Simulation summary

With PBEsol at r2SCAN's lattice, we obtain for the v_{Te}–H_{i} pair in zinc-blende CdTe (space group F-43m, #216) (q = -1, C2v) (remark: the cell may be too small) an average distance between the defect H and its 2 neighbouring Cd atoms in a supercell of 64 lattice sites sampled at a single k-point of 1.929 angstrom.
Calculations on an O atom (bonded to 1 Ga and 2 Zn; 2.99 Å from the defect) at an O vacancy (charge 0; the missing O was bonded to 1 Ga and 3 Zn; nearest metals Ga at 1.6 Å, Zn at 1.6 Å, Zn at 2.1 Å, Zn at 2.4 Å and Ga at 3.4 Å) in amorphous In-Ga-Zn-O (In:Ga:Zn = 1:3:6) with r2SCAN (remark: such values missed their lab check; a learned potential made the glass) yield a C_Q(¹⁷O) of 4.93 MHz and a quadrupolar asymmetry parameter ηQ of 0.62.
Calculations on a V_N–S pair near the Si3N4/GaN heterointerface on the polar faces (in the GaN, 1.4 Å away from interface 1 with Si3N4, gallium face (0001)) with HISS (remark: one site in one model; one charge is only metastable; the same calculation in HSE06 missed its lab check) yield an E(+1/-1) − EV, with EV of GaN of 4.37 eV.
Calculations on SnSSe (Se-Sn-S from the top) on SnSe2 in the AbC BcA stacking (atomic planes listed from the bottom, A/B/C for anions, layers strained to share one in-plane unit cell) with HSE06-D3(BJ) on r2SCAN+rVV10 geometries (remark: not checked against measurements; sensitive to the layer spacing, which this method didn't relax) yield a bilayer energy minus that of the AbC AbC stacking sequence of 27.15 meV per unit cell.
Calculations on Hf on In's site next to Zn on In's site in bixbyite In2O3 (space group Ia-3) (charge +1, spin 1/2, on the In site with 6 O at a mean 2.19 Å and the In site with 6 O at a mean 2.19 Å, about C1 symmetry, nucleus: O with 1 Zn at 2.06 Å and 3 In at 2.24 to 2.34 Å, 2.6 Å from the atom with the most spin) with HSE06 (remark: a lower, rearranged state exists) yield an isotropic part of the ¹⁷O hyperfine tensor of -43.6 MHz, an axial component of the ¹⁷O hyperfine tensor, (A∥ − A_iso)/2 of -55.5 MHz, an electric quadrupole interaction constant eQV_zz/h of O-17 of -6.29 MHz, an electric field gradient asymmetry parameter of 0.08, a spin density integrated over the atom's Voronoi cell of 0.347 electrons and a s-orbital spin population in the atom's PAW sphere of 0.008 electrons.
Calculations on dissolved Cd in HfN (space group Fm-3m) (rich limits set by the pure elements or spontaneous vacancies, ignoring other compounds) with PBEsol on r2SCAN geometries (remark: not checked against measurements) yield an activation energy for interstitial diffusion at equilibrium under Hf-rich conditions, referenced to the most stable site of 10.55 eV and an activation energy for interstitial diffusion at equilibrium under N-rich conditions, referenced to the most stable site of 12.45 eV.
Calculations on an O atom (bonded to 1 In and 3 Ga; 3.03 Å from the defect) at interstitial H (charge +1; as a hydroxyl; nearest metals Ga at 2.5 Å, In at 2.9 Å, In at 2.9 Å, Ga at 3.0 Å and Ga at 3.2 Å) in amorphous In-Ga oxide (In:Ga = 1:2) with HSE06 on r2SCAN geometries (remark: such values missed their lab check; a learned potential made the glass; the structure isn't a minimum in HSE06) yield a C_Q(¹⁷O) of -1.73 MHz.
With PBEsol on HSE06 geometries, we obtain for Sr on La's site next to interstitial H in hexagonal La2O3 (space group P-3m1) (charge -1, spin 1/2, about Cs symmetry, nucleus: La with 7 O at 2.32 to 2.81 Å, 4.76 Å from the atom with the most spin) (remark: this charge is never the stable one; the isotropic part lacks core polarization) a ¹³⁹La Fermi contact hyperfine coupling of 28.9 MHz and an axial component T of the ¹³⁹La A-tensor (A∥ = a_iso + 2T) of 4.84 MHz.